DFT results

crystal  symmetry  system  functional  result
C₁₁H₉N₃O₄  #11  -  r²SCAN+rVV10  bulk elastic modulus 24 GPa
La₃LuBeS₇  #173  -  r2SCAN meta-GGA  lanthanum electric field gradient (V_zz) 9.42 ×10²¹ V/m²; quadrupole asymmetry parameter for lanthanum 0.63; size of the La NMR quadrupolar coupling C_Q 46.9 MHz; highest NQR transition frequency for La 9.63 MHz; lutetium electric field gradient (V_zz) -3.79 ×10²¹ V/m²; quadrupole asymmetry parameter for lutetium 0.00
Sr₂AcNpN₄  #10  -  r2SCAN meta-GGA  average net Bader charge per Sr atom 1.43 e; average net Bader charge per Ac atom 1.94 e; average net Bader charge per Np atom 2.18 e; average net Bader charge per N atom -1.75 e
CaNiF₄  #15  -  HSE06 hybrid DFT  computed E_gap 6.34 eV
Zn₈Ga₆Al  #148  -  r2SCAN meta-GGA  size of the Al NMR quadrupolar coupling C_Q 4.81 MHz; highest NQR transition frequency for Al 1.44 MHz
MgCu₂Au₂  #12  -  r2SCAN meta-GGA  shortest Cu–Cu bond length 2.59 angstrom; first-neighbor distance r(Cu–Au) 2.68 angstrom; first-neighbor distance r(Mg–Au) 2.72 angstrom
monoclinic In₂Ge₂O₇  -  -  r2SCAN meta-GGA  bulk elastic modulus 150 GPa
SrMnF₆  #166  -  r²SCAN+U  strontium electric field gradient (V_zz) 1.12 ×10²¹ V/m²; quadrupole asymmetry parameter for strontium 0.00; size of the Sr NMR quadrupolar coupling C_Q 8.28 MHz; highest NQR transition frequency for Sr 1.38 MHz; manganese electric field gradient (V_zz) -0.51 ×10²¹ V/m²; quadrupole asymmetry parameter for manganese 0.00
NdRuSi2  P21/m  -  r2SCAN meta-GGA  average net Bader charge per Nd atom 1.51 e; average net Bader charge per Ru atom -1.26 e; average net Bader charge per Si atom -0.13 e
C₁₃H₂₂O₃  #4  -  HSE06 hybrid DFT  computed lowest direct bandgap 6.38 eV; computed energy gap including spin-orbit interaction 6.36 eV
Au6Al2Sn  C2/m  -  r2SCAN meta-GGA  interband imaginary permittivity ε″ at 0.5 eV 91; interband imaginary permittivity ε″ at 0.75 eV 70; interband imaginary permittivity ε″ at 1 eV 43; interband imaginary permittivity ε″ at 1.25 eV 33; interband imaginary permittivity ε″ at 1.5 eV 27; interband imaginary permittivity ε″ at 2 eV 16
BaBe₂SnCl₈  #148  -  r²SCAN+rVV10  formation energy per atom -1.90 eV per atom
MgZrGa  #139  -  r2SCAN meta-GGA  interband imaginary permittivity ε″ at 0.5 eV 41; interband imaginary permittivity ε″ at 0.75 eV 27; interband imaginary permittivity ε″ at 1 eV 25; interband imaginary permittivity ε″ at 1.25 eV 22; interband imaginary permittivity ε″ at 1.5 eV 20; interband imaginary permittivity ε″ at 2 eV 17
Na2Mg2FeH8  Pbam  -  r2SCAN meta-GGA  electron effective mass along [001] 0.63 m_e; electron effective mass along [100] 0.92 m_e; electron effective mass along [010] 8.0 m_e
AgBiCr2O8  P-3m1  -  r²SCAN with spin–orbit coupling  spin-splitting energy ΔE (VB) 0.00 meV; k-linear spin-splitting coefficient of the valence band 0.00 eV Å; spin-orbit-induced spin splitting in the conduction band 0.00 meV; conduction band spin splitting parameter α_c 0.00 eV Å
YNiZn₂  #63  -  r2SCAN meta-GGA  plasma frequency ω_p 4.34 eV; Fermi velocity v_F (rms) 4.95 ×10⁵ m/s; bulk resistivity × electron mean free path 13.7 ×10⁻¹⁶ Ω m²; minimum plasma frequency 3.43 eV; plasma frequency along the direction where it is highest 5.03 eV; figure of merit ρλ along the optimal transport axis 10.3 ×10⁻¹⁶ Ω m²
SrCuScSe₃  #63  -  r2SCAN meta-GGA  m_h* along a 0.32 m_e; hole effective mass along the c axis 0.98 m_e; hole effective mass along [010] 1.8 m_e
K₄Sb₃  #63  121Sb Mössbauer resonance  r²SCAN+rVV10  site-averaged isomer shift δ_IS (rel. to InSb) -0.07 mm/s
CaIn₂Bi₂  #139  -  r²SCAN+rVV10  calcium electric field gradient (V_zz) 1.88 ×10²¹ V/m²; quadrupole asymmetry parameter for calcium 0.00; size of the Ca NMR quadrupolar coupling C_Q 1.85 MHz; highest NQR transition frequency for Ca 0.397 MHz; indium electric field gradient (V_zz) 13.5 ×10²¹ V/m²; quadrupole asymmetry parameter for indium 0.00
Sc3NS2  P-3m1  -  r2SCAN meta-GGA  interband imaginary permittivity ε″ at 0.5 eV 60; interband imaginary permittivity ε″ at 0.75 eV 28; interband imaginary permittivity ε″ at 1 eV 8.4; interband imaginary permittivity ε″ at 1.25 eV 4.0; interband imaginary permittivity ε″ at 1.5 eV 2.4; interband imaginary permittivity ε″ at 2 eV 1.8
ScW₃B₄  #25  -  r2SCAN meta-GGA  plasma frequency ω_p 3.50 eV; Fermi velocity v_F (rms) 4.94 ×10⁵ m/s; bulk resistivity × electron mean free path 21.4 ×10⁻¹⁶ Ω m²; minimum plasma frequency 2.69 eV; plasma frequency along the direction where it is highest 4.09 eV; figure of merit ρλ along the optimal transport axis 17.0 ×10⁻¹⁶ Ω m²
BaSrSnSe₄  #40  119Sn Mössbauer resonance  r²SCAN+rVV10  isomeric shift of Sn referred to CaSnO₃ or SnO₂ 1.52 mm/s; ΔE_Q(Sn) -0.27 mm/s; tin electric field gradient (V_zz) 3.02 ×10²¹ V/m²; quadrupole asymmetry parameter for tin 0.71
Ce₂Br₂Cl₃  #12  -  r²SCAN+U  cell volume per atom 27.3 Å^3/atom
CsRbVSe₃  #12  -  HSE06 hybrid DFT  maximum absolute local magnetic moment on V (atomic-sphere integration) 0.80 μ_B